Simulation summary

intermetallic ZrNbGa in No. 139 / DFT (PBEsol) / N(E) within ~0.4 eV of E_F 0.767 states/eV per atom